DFT results

m-hafnium(IV) oxide, Sc_Hf-Ta_Hf complex, defect charge -1, electron spin 1/2, point symmetry ~C1 by HSE06 hybrid DFT -> total spin population on the Hf atoms 0.07 electrons, total spin population on the O atoms 0.25 electrons, total spin population on the Sc atoms 0.00 electrons, total spin population on the Ta atoms 0.68 electrons